{"compound": "pristine TiN(100)", "system": "reaction SiPh(OMe)3 → SiPh(OMe)2* + OMe* (SiPh(OMe)3 = trimethoxy(phenyl)silane), supercell area of 1.16 nm²", "method": "r2SCAN+rVV10", "remark": "crowded by its periodic images", "partial charge of the reacting Ti atom at the transition state from Bader analysis [e]": 1.91, "partial charge of the reacting Si atom at the transition state from Bader analysis [e]": 3.16, "partial charge of the reacting O atom at the transition state from Bader analysis [e]": -1.21}